Calculated properties

Crystal & Functional & Remark & Reaction energy for separately adsorbed reactants and products [eV] \\
\hline
reaction CNH2* → NH2* + C* on Si-terminated HfSi(210) (axes b < c < a) & r²SCAN+rVV10//rev-vdW-DF2 & not checked against measurements; the surface itself rearranges & 0.37 \\